Crystal	System	Method	Remark	Largest opposing on-site moment, absolute value inside the PAW augmentation sphere [μ_B]	Largest per-atom magnetic moment, absolute size within its PAW sphere [μ_B]
one N$_{2}$ molecule on free-standing monolayer H-phase MoS$_{2}$ with a seven-atom vacancy of one Mo and its six S neighbours	chemisorbed	RPBE-D3(0) on r2SCAN+rVV10 geometries	one such state, which may not be the lowest	0.42	0.45
one N atom on free-standing monolayer h-BN with a divacancy	where it lands	r2SCAN+rVV10	bonds of the sheet break open	0.54	0.61